Calculations on the reaction Cu(dmap)2 → Cu(dmap)* + dmap* (Cu(dmap)2 = bis(1-dimethylamino-2-propoxo)copper) at a full inhibitor layer of aniline (bound by aniline → C6H6N* + ½ H2; 4.5 per nm²) on clean (100) surface of TiN (simulation cell cross-section 1.78 nm²) with optB88-vdW//r²SCAN+rVV10 (remark: not checked against measurements; a surface atom is drawn up, over an unknown barrier; from a constrained structure, not a true saddle) yield an apparent activation energy relative to the separated reactants of 3.70 eV and a shift of the transition-state energy by the inhibitor, inhibited less uninhibited surface, each at its best site of 7.38 eV. With transition-state theory on r²SCAN+rVV10, we obtain for the reaction HfCl4 → HfCl3* + Cl* at a full inhibitor layer of (dimethylamino)dimethyl(3,3,3-trifluoropropyl)silane (bound by SiMe2(C2H4CF3)(NMe2) → SiC7H15NF3* + ½ H2; 1.9 per nm²), less one molecule per cell, on bare Ru(0001) (1.57 nm² cell, gas at 10 Pa) (remark: not checked against measurements; an unconfirmed saddle; the inhibitors move aside, over an unknown barrier; the product can fall back, so it assumes a further step that takes 1 s; with estimated vibrations) a log10 of the site-normalised net rate (s⁻¹) at 150 °C, parallel reactions not considered of -0.4, a log10 of the site-normalised net rate (s⁻¹) at 250 °C, parallel reactions not considered of -0.2 and a log10 of the site-normalised net rate (s⁻¹) at 350 °C, parallel reactions not considered of -0.1. Calculations on the reaction O-H* + Hf(OiPr)4 → O-Hf(OiPr)3* + iPrOH (Hf(OiPr)4 = tetraisopropoxohafnium) at a full inhibitor layer of aniline (bound by aniline + OH* → C6H6N* + H2O; 4.2 per nm²), less one molecule per cell, on amorphous HfO₂ with 6.7×10¹⁴ OH/cm² (10 Pa gas pressure, 1.19 nm² cell) with transition-state theory on ωB97M-V//r²SCAN+rVV10 (remark: not checked against measurements; crowded by its periodic images; from a constrained structure, not a true saddle; one patch of a glass that a learned potential made; the true top may be higher; with estimated vibrations) yield a log10 of the rate constant from the adsorbed state in s⁻¹ at 250 °C of -0.7. With transition-state theory on rev-vdW-DF2//r²SCAN+rVV10, we obtain for the reaction W-[C4H11Si]* + MoCl5 → W-MoCl4* + [C4H11Si]Cl at a full inhibitor layer of butylsilane (bound by SiH3(nBu) → SiC4H11* + ½ H2; 4.7 per nm²) on bare W(110) surface (10 Pa gas pressure, 1.48 nm² cell) (remark: not checked against measurements; from a constrained structure, not a true saddle; the adsorbed precursor is ionized, so this holds only at about one per cell; the top is only an upper limit; the top may be a constrained point on the way into the layer; with estimated vibrations) an Arrhenius activation energy of the surface reaction starting from the adsorbed state at 400 °C of 1.12 eV and a log10 of the rate constant from the adsorbed state in s⁻¹ at 400 °C of 3.4. Calculations on methoxo(methyl)bis(methylcyclopentadienyl)hafnium adsorbed on alpha-cristobalite SiO₂(101) with 4.9 surface NH₂ sites/nm² (simulation cell cross-section 1.63 nm²) with transition-state theory on ωB97M-V//r²SCAN+rVV10 (remark: not checked against measurements; the slab has a lower form; the surface is metastable, as it has a lower form) yield a molecular desorption activation energy from the local Arrhenius slope at 250 °C of 0.94 eV, a log10 of the rate constant for non-dissociative desorption in s⁻¹ at 150 °C of 7.4, a log10 of the rate constant for non-dissociative desorption in s⁻¹ at 250 °C of 9.5, a log10 of the rate constant for non-dissociative desorption in s⁻¹ at 350 °C of 11.0 and a log10 of the rate constant for non-dissociative desorption in s⁻¹ at 450 °C of 12.0. With transition-state theory on r²SCAN+rVV10, we obtain for the reaction HfCp2Me2 → Hf(C5H5)2Me* + Me* (HfCp2Me2 = bis(cyclopentadienyl)dimethylhafnium) at a full inhibitor layer of 3-hexyne (bound by hexyne → C6H9* + ½ H2; 2.7 per nm²) on bare Cu(111) surface (10 Pa gas pressure, 1.48 nm² cell) (remark: not checked against measurements; a product has no bond to the surface, and might desorb; from a constrained structure, not a true saddle; the inhibitors move aside, over an unknown barrier; the product can fall back, so it assumes a further step that takes 1 s; with estimated vibrations) a log10 of the site-normalised net rate (s⁻¹) at 150 °C, parallel reactions not considered of -24.4, a log10 of the site-normalised net rate (s⁻¹) at 250 °C, parallel reactions not considered of -22.5 and a log10 of the site-normalised net rate (s⁻¹) at 350 °C, parallel reactions not considered of -21.1. With transition-state theory on HSE06-D3(BJ)//r²SCAN+rVV10, we obtain for the reaction O-H* + Ru(EtCp)(dmpd) → O-Ru(dmpd)* + EtCpH (Ru(EtCp)(dmpd) = (2,4-dimethylpentadienyl)(ethylcyclopentadienyl)ruthenium) on β-Si3N4(0001) with 6.0 OH and 6.0 NH per nm² (1.50 nm² cell, gas at 10 Pa) (remark: r2SCAN+rVV10 missed its lab check on sticking probabilities; the slab has a lower form) a log10 of the rate constant from the adsorbed state in s⁻¹ at 250 °C of -5.2.